We ran r2SCAN+rVV10 on Li4Re4O7SeF14 (Pma2) (no spin) and found that its atomic volume is 14 A^3/atom.
We ran r2SCAN+rVV10 on RaSeS (No. 2) and found that its atomic volume is 33 A^3/atom.
When calcium fluorosilicate (No. 148) is calculated with r²SCAN, the atomic volume is 14 A^3/atom.
When MgInCl3 (No. 62) is calculated with r2SCAN+rVV10, the atomic volume is 25 A^3/atom.